First-principles data

We ran rev-vdW-DF2 on tetra-auricupride (AuCu) and found that its average DOS within approximately ±0.2 eV of the Fermi level is 0.299 states/eV per atom. We ran WC on full-Heusler MnCo2Si ((001) plane strained biaxially by +1.6%) and found that its average DOS within approximately ±0.2 eV of the Fermi level is 0.313 states/eV per atom, its average Fermi velocity is 4.985 10⁵ m/s, its spin polarization ratio near the Fermi energy is 98.26 % and its maximum local spin moment is 2.874 μ_B. As measured, unstrained MnCo2Si (L21, Fm-3m) has an ordered moment of 3.6 μB (for Mn). We ran GGA-PBEsol on Ir7Ga3 (space group C2/m, No. 12) (with the lattice vectors of Co7Ga3) (remark: doubtful: a control may not isolate what it is meant to, or may not be quite as described) and found that its average DOS within approximately ±0.2 eV of the Fermi level is 0.517 states/eV per atom. When AgCu7 (space group Fm-3m, No. 225) is calculated with r²SCAN, the average DOS within approximately ±0.2 eV of the Fermi level is 0.296 states/eV per atom, the Hill-averaged shear modulus GH is 57.76 GPa, the Hill-averaged Young's modulus is 153.7 GPa, the C11 is 190.4 GPa, the C12 is 131.8 GPa and the C44 is 90.81 GPa.